Calculated properties

[HISS] single oxygen vacancy with an added NH unit near the amorphous HfO2/amorphous In2O3 heterointerface, within non-crystalline HfO2, 0.0 Å from interface no. 1 (remark: one site in one model; the passivant doesn't stay bonded at the defect; includes a wider rearrangement of the stack; its depth differs with its charge; the same calculation in HSE06 missed its lab check): ε(+4/+3) − E_VBM, a-In2O3 = 1.58 eV